First-principles data

At the r²SCAN level, MnNi<sub>4</sub> (space group Immm) shows a permittivity at 633 nm (ε1) of -8.9 and a permittivity at 633 nm (ε2) of 23.
According to r2SCAN shifted to the HSE06 gap, tetragonal Ba<sub>2</sub>YCu<sub>3</sub>O<sub>6</sub> (space group P4/mmm) has a computed onset above band gap of 0.62 eV, an onset of direct absorption at 10 per μm of 3.69 eV, a direct absorption at 589 nm of 0.00 per μm and an efficiency of an ideal solar cell 0.5 μm thick by direct absorption of 3.3 %.
At the r2SCAN+rVV10 level, NaGaPaCl<sub>6</sub> (space group P-31c) shows a computed least direct gap of 1.29 eV and a computed band gap with spin-orbit coupling of 1.03 eV.
According to r²SCAN, Nb2Ni9Zn (space group P4/mmm) has a states at the Fermi level of 0.18 per eV per atom.
According to r²SCAN, LaPtGa<sub>2</sub>Si (space group I4mm) has an electrons per atom (filled shells, La 5d) of 2.2, a band centre from the Fermi level (filled shells, La 5d) of -2.79 eV, an electrons per atom (filled shells, La 4f) of 0.2, a band centre from the Fermi level (filled shells, La 4f) of -1.81 eV, an electrons per atom (filled shells, Pt 5d) of 8.9 and a band centre from the Fermi level (filled shells, Pt 5d) of -3.98 eV.
According to r²SCAN, Sc<sub>6</sub>Sn<sub>5</sub> (space group Ibam) has a nearest neighbours (Sc–Sn) of 2.85 Å.
According to r2SCAN+U, alpha-chromium(III) phosphate has a mean Bader basin volume (Cr) of 7.7 Å³, a mean Bader basin volume (P) of 2.8 Å³ and a mean Bader basin volume (O) of 14.2 Å³.
At the r²SCAN level, SrRh4B4 (space group P42/n) shows a field gradient Vzz (Sr) of 7.87 ×10²¹ V/m², a field gradient's asymmetry (Sr) of 0.00, a quadrupole coupling size (Sr) of 58.1 MHz, a highest NQR line (Sr) of 9.68 MHz, a field gradient Vzz (Rh) of 4.23 ×10²¹ V/m² and a field gradient's asymmetry (Rh) of 0.63.
At the r2SCAN + SOC level, gallium metaphosphate (space group Cc) shows a valence spin splitting of 0.00 meV and a conduction spin splitting of 0.00 meV.
According to r²SCAN, Sr<sub>2</sub>BiGaO<sub>6</sub> (space group P2<sub>1</sub>/c) has an elastic constant (C46) of 7.2 GPa.
According to r²SCAN, Y3RhPt2Zn2In (space group Amm2) has a shear modulus of 31.4 GPa, a Young's modulus of 85.9 GPa, a Poisson ratio of 0.37, a density of 9.25 g/cm³, a hydrostatic bulk modulus of 108 GPa and a universal anisotropy index of 0.62.
At the r²SCAN level, the 151Eu Mössbauer resonance in EuFe<sub>2</sub>Si<sub>2</sub> (space group I4/mmm) shows an isomer shift against EuF3 (Eu) of -5.9 mm/s, a quadrupole coupling (Eu) of -7.47 mm/s, a field gradient Vzz (Eu) of -5.94 ×10²¹ V/m² and a field gradient's asymmetry (Eu) of 0.05.